Calculated properties

regular Si-Si bond + N, near the SiO2/Si0.5Ge0.5(001) interface (Si0.5Ge0.5 strained to Si) (1.6 angstroms inside the Si0.5Ge0.5 from interface 1) was studied in r²SCAN (remark: one site in one model; a metastable level in HSE06; the defect moves or rebonds away from this site; its rebonding leaves an atom further out short of a bond; the same calculation in HSE06 missed its lab check), where its +1/0 trap level above the Si0.5Ge0.5 valence band edge equals 0.39 eV.